Simulation summary

Mg6Ni16As7 (Fm-3m)
functional: a learned potential, quasi-harmonic to first order, on a structure that the potential relaxed and DFT didn't
coefficient of linear thermal expansion parallel to c at 300 K (machine learning force field): 14.8 ×10⁻⁶ K⁻¹

cubic PdHgCs2F6 (No. 225)
functional: a learned potential, quasi-harmonic to first order, on a structure that the potential relaxed and DFT didn't
coefficient of linear thermal expansion parallel to c at 300 K (machine learning force field): 12.1 ×10⁻⁶ K⁻¹

YBO3 (R-3c)
functional: a learned potential, quasi-harmonic to first order, on a structure that the potential relaxed and DFT didn't
coefficient of linear thermal expansion parallel to c at 300 K (machine learning force field): 10.8 ×10⁻⁶ K⁻¹

rhombohedral Al4B6O15 (No. 146)
functional: a learned potential, quasi-harmonic to first order, on a structure that the potential relaxed and DFT didn't
coefficient of linear thermal expansion parallel to c at 300 K (machine learning force field): 0.1 ×10⁻⁶ K⁻¹